Computed values

compound & case & functional & remark & result \\
\hline
adatom of Se on free-standing monolayer WSe2 (2H) under 2% biaxial compression & - & HSE06 & such sites, shapes and spins missed their lab check & N_↑ − N_↓ (q = 0) 0.0 μB; N_↑ − N_↓ (q = -1) 1 μB \\
interstitial H near the a-Al2O3/a-In3GaZn2O8 interface & host a-In3GaZn2O8, depth from interface 1: 2.8 Å, bonded neighbors: 1 O at q = +1, 1 In and 1 Zn at q = -1 & HSE06 & one site in one model; its depth differs with its charge & net magnetic moment (spin only) in charge state +1 0.00 μB; minimum bond length at the H atom (H–O bond), charge state +1 0.968 Å; intrinsic atomic orbital (IAO) partial charge of H in charge state +1 0.39 e \\
O vacancy in the vicinity of the a-InGa3Zn2O8/a-HfO2 interface & 1.4 Å from interface 1 in a-InGa3Zn2O8, coordinated by 2 Ga and 1 Hf & HSE06 & one site in one model & net magnetic moment (spin only) in charge state +2 0.00 μB; nearest Ga–Ga spacing across the vacancy for q = +2 3.18 Å \\
vacant oxygen site near the boundary between amorphous Al2O3 and the (-201) face of β-phase Ga2O3 & distance to interface 2 = 3.4 Å, in a-Al2O3, Al coordination number 3 & HSE06 & one site in one model & net magnetic moment (spin only) in charge state 0 0.00 μB; nearest Al–Al spacing across the vacancy for q = 0 2.71 Å \\
an adatom of H on the S face on free-standing monolayer WSSe (Janus 2H) & - & HSE06 & the same atoms are lower as another defect; such sites, shapes and spins missed their lab check & N_↑ − N_↓ (q = +1) 0.0 μB; nearest-neighbor distance of the H atom (to S) in the +1 charge state 1.35 Å; vertical height of H above the outermost atomic layer of the monolayer, charge state +1 1.25 Å; QB(H) at q = +1 0.10 e; N_↑ − N_↓ (q = 0) 1 μB; nearest-neighbor distance of the H atom (to S) in the 0 charge state 1.40 Å \\
Ga on As's site near the interface of pseudomorphic Al0.25Ga0.75As on GaAs(001) & 4.9 Å into the Al0.25Ga0.75As from interface 1, at a site bonded to 1 Al + 3 Ga & HSE06 & one site in one model & net magnetic moment (spin only) in charge state +2 0.00 μB; shortest bond length of the Ga atom, to Ga, charge state +2 2.42 Å; intrinsic atomic orbital (IAO) partial charge of Ga in charge state +2 0.05 e \\
H_i in the interfacial region of GeO2 on Ge(001) & 0.8 Å from interface 1 in a-GeO2, bonded to 1 O for q = +1 and to 1 O for q = -1 & HSE06 & one site in one model & net magnetic moment (spin only) in charge state +1 0.00 μB; minimum bond length at the H atom (H–O bond), charge state +1 1.014 Å; intrinsic atomic orbital (IAO) partial charge of H in charge state +1 0.38 e \\
Re on Zr's site in free-standing monolayer 1T-ZrSe2 & - & HSE06 & such sites, shapes and spins missed their lab check & N_↑ − N_↓ (q = 0) 3 μB; nearest-neighbor distance of the Re atom (to Se) in the 0 charge state 2.58 Å; QB(Re) at q = 0 1.08 e; N_↑ − N_↓ (q = -1) 2 μB; nearest-neighbor distance of the Re atom (to Se) in the -1 charge state 2.58 Å; QB(Re) at q = -1 0.90 e \\
V_Ge near the fully strained Si0.5Ge0.5/Si(001) heterointerface & distance into Si0.5Ge0.5 from interface 1: 3.5 Å, first coordination shell of 2 Ge and 2 Si & HSE06 & one site in one model & net magnetic moment (spin only) in charge state 0 0.00 μB; nearest Si–Si spacing across the vacancy for q = 0 2.88 Å \\
V_O–2H complex near the interface of a-Al2O3 on a-InGaZn4O7 & in the amorphous InGaZn4O7, 6.4 Å away from interface 1 & HSE06 & one site in one model; the passivant doesn't stay bonded at the defect & net magnetic moment (spin only) in charge state +4 0.00 μB \\
missing O atom with H added, near the boundary of amorphous Al2O3 on amorphous InGa3Zn2O8 & in the amorphous InGa3Zn2O8, 0.8 Å away from interface 2 & HSE06 & one site in one model; the passivant doesn't stay bonded at the defect & net magnetic moment (spin only) in charge state +1 0.00 μB; minimum bond length at the H atom (H–O bond), charge state +1 0.999 Å; intrinsic atomic orbital (IAO) partial charge of H in charge state +1 0.36 e \\
Ta on Mo's site in free-standing monolayer MoSSe (Janus 2H) & - & HSE06 & the spin is unsure; such sites, shapes and spins missed their lab check & N_↑ − N_↓ (q = +1) 2 μB \\